Crystal	Symmetry	Theory	Density of electronic states g(E) within roughly 0.4 eV on either side of the Fermi level [states/eV per atom]
ZrScTi2Ni8Al4	I4/mmm	mBEEF	0.666